compound & symmetry & case & theory & remark & VBO relative to rutile TiO$_2$ (HSE06, positive for a VBM below that of the rutile) [eV] & limiting carrier injection barrier from rutile TiO$_2$ (HSE06) [eV] \\
\hline
MgGa2SiN4 & Pmn21 & (110) surface, against: TiO2 & band alignment (HSE06, as a correction to r²SCAN+rVV10) & about 0.8 eV more on a face of like energy & -2.33 & -2.33 \\